Task: estimate the r²SCAN+rVV10 result for Li2CoTa3S7 (Pm).
Answer: total magnetic moment per atom 0.00 Bohr magnetons per atom

Q: What does DFT-r2SCAN give for gadolinium aluminum garnet (GdAG) (remark: the magnetic order is undecided)?
A: The total magnetic moment per atom is 0.00 Bohr magnetons per atom.